formula & system & method & remark & initial-state Ga 1s core-level shift (CLS) from the mean Ga binding energy in the defect-free film [eV] & Ga 1s binding energy shift without final-state effects, relative to the same atom in the absence of the defect [eV] \\
\hline
InGaZnO4 in the amorphous phase & Ga atom (bonded to 5 O; 3.85 Å from the defect) at an O vacancy holding one H (charge -1; as H on metal; the missing O was bonded to 3 In and 1 Zn; nearest metals Zn at 1.7 Å, In at 2.0 Å, In at 2.3 Å, In at 2.3 Å and Zn at 3.0 Å) & DFT-r2SCAN & not checked against measurements; a learned potential made the glass; it may ionize in a larger cell; metals trap two of the electrons, and in HSE06 such forms are almost never as stable as charge +1; without the cell's charged background, about 0.2 eV higher per unit of positive charge; with the core hole its sign may differ & -0.02 & 0.08 \\